DFT results

formula, symmetry, system, method, remark, result
amorphous In-Ga-Zn-O (In:Ga:Zn = 1:3:2), -, "O atom (bonded to 2 In, 1 Ga and 1 Zn; 3.24 Å from the defect) at an O vacancy holding one H (charge +1; as H on metal; the missing O was bonded to 2 In, 1 Ga and 1 Zn; nearest metals Ga at 1.7 Å, In at 2.1 Å, In at 2.6 Å, Zn at 2.6 Å and Ga at 3.7 Å)", r²SCAN, "not checked against measurements; a learned potential made the glass; without the cell's charged background, about 0.2 eV higher per unit of positive charge; with the core hole its sign may differ", "initial-state contribution to the O 1s binding energy shift from the average over O atoms in the defect-free film 0.35 eV; O 1s binding energy shift without final-state effects, relative to the same atom in the absence of the defect 0.09 eV"
WCl5 adsorbed on bare Ru(0001), -, "coverage 0.99 per nm², intact", r2SCAN+rVV10, "at best metastable, as a reacted form is lower in r2SCAN+rVV10", "surface deformation energy 0.36 eV; deformation energy of the adsorbate 2.47 eV; interaction energy (E_int) of the distorted fragments, adsorbate and surface -8.16 eV; nonlocal vdW term of the adsorption energy -0.98 eV; ΔZPE_ads 0.02 eV; highest adsorbate harmonic frequency 340 cm⁻¹"
amorphous Ga-Zn oxide (Ga:Zn = 1:5), -, "Zn atom (bonded to 4 O; 2.27 Å from the defect) at an O vacancy (charge +2; the missing O was bonded to 4 Zn; nearest metals Zn at 2.1 Å, Zn at 2.3 Å, Zn at 2.3 Å, Zn at 2.4 Å and Zn at 2.9 Å)", HSE06 on r2SCAN geometries, such values missed their lab check; a learned potential made the glass, electric quadrupole interaction constant C_Q(⁶⁷Zn) -29.8 MHz
adsorbate-free Mo (110) facet, -, "C atom (in C5H15N2Si; bonded to 3 H and N; C-N 1.45 Å; one of 2 alike) of reacted SiMe2(NMe2)2 (split into C5H15N2Si (on Mo) and CH3 (on Mo)), coverage 0.89 per nm²", RPBE ΔSCF on r2SCAN+rVV10 geometries, not checked against measurements; other products may be lower, "C 1s core-level shift (CLS) referenced to C with 3 H and one N as neighbors in the free SiMe2(NMe2)2 molecule, with the adsorbate-free substrate's work function added -1.08 eV"
H interstitial near the amorphous HfO2/amorphous InGaZnO4 interface, -, "5.8 Å into the amorphous InGaZnO4 from interface 1, bonded to 1 O at charge +1, bonded to 1 Ga + 1 In + 1 Zn at charge -1", HSE06, one site in one model, "net spin magnetic moment in charge state +1 0.00 μ_B; H–O bond length, the shortest bond of the H atom, in charge state +1 0.973 angstrom; intrinsic atomic orbital (IAO) partial charge of H in charge state +1 0.37 e"
bare Ru(0001) versus methylated amorphous SiO2 (SiOCH model) with 2.8 Si-CH3 per nm² and 1.4 OH per nm², -, "initial uptake of RuO4 after the inhibitor bis(dimethylamino)dimethylsilane (100 Pa; a full layer wherever it stays), precursor at 10 Pa", transition-state theory on optB88-vdW//r2SCAN+rVV10 (no better than guessing on published processes), "r2SCAN+rVV10 missed its lab check on sticking probabilities; first steps on ideal surfaces, not a film's selectivity; one patch of a glass that a learned potential made; the limits are for a further step that takes 1 s or no time; the slab may have a lower form; this approach missed its lab check on selectivity; uptake on Ru(0001) is rough; uptake on SiOCH may be too low", "lower bound on the base-10 logarithm of the uptake rate on Ru(0001) relative to SiOCH at 150 °C 0.1; lower bound on the base-10 logarithm of the uptake rate on Ru(0001) relative to SiOCH at 250 °C 0.3; lower bound on the base-10 logarithm of the uptake rate on Ru(0001) relative to SiOCH at 350 °C 0.6; log10(uptake rate on Ru(0001) / uptake rate on SiOCH) at 150 °C, upper limit 2.8; log10(uptake rate on Ru(0001) / uptake rate on SiOCH) at 250 °C, upper limit 5.5; log10(uptake rate on Ru(0001) / uptake rate on SiOCH) at 350 °C, upper limit 7.3"
wurtzite gallium nitride, -, "antimony-on-nitrogen substitution (SbN), charge +2, spin 1, about C1 symmetry, nucleus: Ga with 3 N at 1.91 Å and 1 Sb at 2.55 Å, 2.55 Å from the atom with the most spin", r2SCAN on HSE06 geometries, the ground state is unsure, ⁶⁹Ga quadrupole coupling constant 55.7 MHz; ∫(ρ↑ − ρ↓) dV over the atom's Voronoi cell 0.065 electrons
HF attack with Si–N bond breaking at the Si(OH)2-NH site of a Si(OH)2NH(SiH2NH) ring cluster representing silicon nitride in aqueous medium, -, "3 further explicit waters, etchant at 1 mol/L, direct path with no adduct", PBE0-D3(BJ)/SMD//B3LYP-D4, this method missed its lab check; ωB97M-V's Si-N barriers are far below those from measured etch rates, "overall free-energy barrier ΔG‡ (25 °C, largest climb from the reactants or any earlier minimum, even an off-pathway one) 57.8 kJ mol⁻¹; decadic logarithm of the Eyring–Polanyi rate per bond in s⁻¹ at 25 °C with etchant at 1 mol dm⁻³ 2.7"
cyclo[CCH(O)CH2CH2CCHCH2CH2]_ad + O_ad → cyclo[CCH(O)CH2CH2CCHCH2CH]_ad + OH_ad on the (111) surface of Rh, -, -, r2SCAN+rVV10//rev-vdW-DF2, "the same calculation in rev-vdW-DF2 missed its lab check; only an estimate, as no saddle converged; the slab's lower magnetic state isn't used", E_act vs. separately adsorbed reactants 1.21 eV
"HBr-covered InP(110) (8.2 HBr/nm², initially bare)", -, "reaction HBr(g) → HBr(surface, split or whole), 1.47 nm² cell", rev-vdW-DF2//r2SCAN+rVV10, "r2SCAN+rVV10 missed its lab check on metals; a rebuilt layer, which a real surface needn't reach", "integral reaction energy at this coverage, averaged from zero coverage -1.23 eV; average ΔE of reaction over the coverage range from 6.1 per nm² to the present coverage -0.92 eV"
one N atom replacing one O atom in amorphous In-Ga-Zn oxide (In:Ga:Zn atomic ratio 1:4:1), -, "at an O site originally bonded to Ga at 1.81 Å, Ga at 1.93 Å, Ga at 1.94 Å, Fermi level at the conduction band minimum, against ½N2 and ½O2", HISS, "a learned potential made the glass; not checked against measurements, and a related check on crystals missed; a single hole may be bound too weakly; one site in one model", formation energy in charge state 0 4.78 eV
HCOO* → CO2* + H* on Ni(111), -, -, rev-vdW-DF2, not checked against measurements, reaction energy with each species adsorbed separately 0.16 eV
loss of F⁺ from gas-phase CH3CF2⁺ leaving neutral CH3CF, -, "parent molecule: 1,1-difluoroethyl radical", ωB97M-V//ωB97X-D3(BJ), not checked against measurements, E_diss at 0 K 14.39 eV
β-Si3N4(0001) with 6.0 NH2 and 6.0 NH per nm², -, "surface N atom (bonded to H and Si, and to Si of the adsorbate; donating an H bond to N; level with the adsorbate-free surface's top heavy atom) beside the adsorbed product of the step N-SiH3* + H → N-SiH2* + H2 (earlier: SiH3(NiPr2) binds at N-H and loses NiPr2 as HNiPr2), coverage 0.67 per nm²", PBEsol ΔSCF on r2SCAN+rVV10 geometries, "its lab check passed, but had no case like this; the product may have lower forms", nitrogen 1s ionisation energy referred to the adsorbate-free surface's vacuum level after calibration against a single measured line 401.65 eV; EB(N 1s) − EB(substrate N 1s) 1.10 eV
AlPd(110) surface, "P2_13, No. 198", outer planes as cut: Pd/AlPd/Al/Al at depths of 0.0/0.7/1.4/1.8 Å, RPBE//rev-vdW-DF2, not checked against measurements, vacuum work function 4.4 eV
2H-molybdenum diselenide, "P6_3/mmc, No. 194", "tin-on-selenium substitution (SnSe), with the pure elements as reservoirs", r2SCAN+rVV10 with HSE06 band edges, not checked against measurements, defect formation energy E^f for a mid-gap Fermi level 2.85 eV; defect charge state q (EF at midgap) -1 e
gas-phase EI fragmentation AlCl(SH) + e⁻ → [Al(SH)]⁺ + Cl + 2e⁻, -, -, CCSD(T)//ωB97X-D3(BJ), not checked against measurements, thermodynamic energy threshold E_thr at 0 K 11.86 eV
gas-phase reaction Hf(MeCp)2Me(OMe) → Hf(MeCp)2(OMe) + Me, -, -, ωB97M(2)//PBE0-D3(BJ), not checked against measurements, bond dissociation enthalpy at 298 K 280.6 kJ mol⁻¹
B-doped silica glass with B/Si = 4/15 (simulated as Si30B8O72), -, "reaction Si-O + HF → Si-F + H-O of one molecule with one Si-O bond, at one 1.62 Å bond picked for a low transition state, with the attacked Si bonded to 4 O, and the leaving O to 2 Si at an angle of 130° to the bond", r2SCAN+rVV10, this method missed its lab check on reaction energies; the glass is a bond-switching model; the attacked bond doesn't fully break, "energy change on reaction, starting from the free gas and the gas-free glass (negative when favoured) 0.12 eV"
vitreous TiO2, -, "one He atom, at one cell's bottleneck, in a ring of 5 Ti and 5 O atoms, centred 1.73 Å from the nearest atom of the undisturbed glass, closest contact He to O 2.04 Å", r2SCAN+rVV10, a learned potential made the glass, hop length 3.8 angstrom; maximum net displacement of a glass atom in the jump over the barrier 0.2 angstrom; ETS − E(shallower site) for that single hop at coarser settings 0.64 eV; ETS − E(deeper site) for that single hop at coarser settings 0.71 eV
monoclinic (P21/c) Hf0.5Zr0.5O2 with Ca on 3.12% of the cation sites and compensating vacancies on 1.56% of the O sites, -, "clamped to the polar phase's (001) plane at -1% biaxial strain, in its own lowest orientation, one quasi-random Zr16Hf15CaO63 cell", PBEsol, not checked against measurements, energy relative to the polar o-phase (Pca2_1) film -38.4 meV per formula unit
a-Ga-Zn-O (cation ratio Ga:Zn = 2:1), -, "O atom (bonded to 2 Ga and 1 Zn; 2.93 Å from the defect) at an O vacancy (charge +2; the missing O was bonded to 3 Ga; nearest metals Ga at 2.4 Å, Ga at 2.5 Å, Ga at 2.6 Å, Ga at 2.8 Å and Zn at 3.0 Å)", r²SCAN, "not checked against measurements; a learned potential made the glass; includes a lasting rearrangement of the glass; without the cell's charged background, about 0.2 eV higher per unit of positive charge; with the core hole its sign may differ", "initial-state contribution to the O 1s binding energy shift from the average over O atoms in the defect-free film 0.18 eV; O 1s binding energy shift without final-state effects, relative to the same atom in the absence of the defect -0.13 eV"
"Si(110), with one H on each top Si atom", -, "recoil ejection of SiH from the surface, kick 25° from the outward normal at a random open azimuth to the group SiH as a whole, which has 3 Si-Si bonds to the surface and whose Si lies 1.22 Å below the highest atom, 1.25 nm² cell at 0 K", r2SCAN molecular dynamics, this method missed its lab check on differences between elements' cohesive energies, min. recoil energy required for ejection 11.1 eV; ratio of threshold recoil energy to frozen-atom removal energy 1.52
"tungsten cluster (4 atoms) on SiO2 (α-cristobalite, (101) surface, 4.9 NH2 per nm²)", -, lowest flat-lying form, r2SCAN+rVV10, "may include a change of the surface itself; the surface is metastable, as it has a lower form; the flat form isn't level", "closest W···W contact within the cluster 2.27 angstrom; shortest distance to a surface O atom 2.19 angstrom; Q_Bader of the cluster 0.62 e; Hirshfeld-partitioned net spin moment on the supported cluster 0.0 μ_B; metal–support adhesion energy of the whole cluster, with the free cluster held in its adsorbed shape (positive if bound) 3.98 eV"
low-density a-InGaZnO4 (ρ = 4.75 g/cm³), -, "Zn atom (bonded to 4 O; 2.31 Å from the defect) at an O vacancy holding one H (charge -1; as H on metal; the missing O was bonded to 1 In and 2 Ga; nearest metals Ga at 1.6 Å, Ga at 1.8 Å, In at 2.3 Å, Zn at 3.2 Å and Zn at 3.2 Å)", r²SCAN, "such values missed their lab check; a learned potential made the glass; metals trap two of the electrons, and in HSE06 such forms are almost never as stable as charge +1", electric quadrupole interaction constant C_Q(⁶⁷Zn) 42.3 MHz; ηQ 0.61
gas-phase reaction Ti(CH3)Cl3 + HCl → TiCl4 + CH4, -, -, PW6B95-D3(BJ)//ωB97X-D3(BJ), the same calculation in ωB97M-V missed its lab check on transition metals' reaction enthalpies, enthalpy of reaction at 298 K -160.3 kJ mol⁻¹
gas-phase reaction Ir(iPr-amd)(chd) + H2 → IrH(chd) + HiPr-amd, -, "chd: 1,3-cyclohexadiene, iPr-amd: N,N'-diisopropylacetamidinato", ωB97M-V//PBE0-D3(BJ), not checked against measurements; the saddle lies below the separated products; oxidative addition wasn't searched, one-step activation enthalpy at 298 K relative to the separated reactants 52.4 kJ mol⁻¹; single-step activation free energy from separated reactants at 298 K and 1 bar 92 kJ mol⁻¹; single-step activation free energy from separated reactants at 500 K and 1 bar 120 kJ mol⁻¹; single-step activation free energy from separated reactants at 700 K and 1 bar 148 kJ mol⁻¹
amorphous In-Ga-Zn-O (In:Ga:Zn = 3:1:1), -, "O atom (bonded to 1 In and 3 Zn; 3.93 Å from the defect) at interstitial H (charge -1; as H on metal; nearest metals In at 1.9 Å, In at 2.1 Å, In at 2.9 Å, In at 3.2 Å and In at 3.7 Å)", HSE06 on r2SCAN geometries, such values missed their lab check; a learned potential made the glass; usually not the lowest form at this charge; includes a lasting rearrangement of the glass, ¹⁷O quadrupole coupling C_Q (eQV_zz/h) -3.34 MHz
P_i in amorphous Ta36Si14N50, -, "relaxed from the largest voids, mean over sites", PBEsol on r2SCAN geometries, not checked against measurements; a learned potential made the glass; the glass settled further at some sites, solution energy relative to bulk P 0.04 eV
gas-phase ion-pair dissociation e⁻ + NiBr(NH2) → Ni(NH2)⁺ + Br⁻ + e⁻, -, -, PBE0-D3(BJ)//ωB97X-D3(BJ), not checked against measurements, thermodynamic energy threshold E_thr at 0 K 7.97 eV
HfO2, Pca21, "vacancy of Hf, net spin 1 μB at charge -1 and 0 μB at charge -2", DD-r2SCAN, "from an extrapolated curve; such barriers missed their lab check, and real ones can be far lower", classical barrier for hole capture at charge state -2 (configuration-coordinate diagram) 0.13 eV
pseudomorphic Ru overlayer on fcc Co(110), -, 2 monolayers, r2SCAN+rVV10, -, "E_vac − EF 4.82 eV; minimum interatomic distance between the first monolayer and substrate Co 2.57 angstrom; Bader charge per atom in the first layer -0.09 e; absolute value of the Hirshfeld-projected spin moment per atom, top layer 0.34 μ_B; top-layer εd relative to EF -1.69 eV"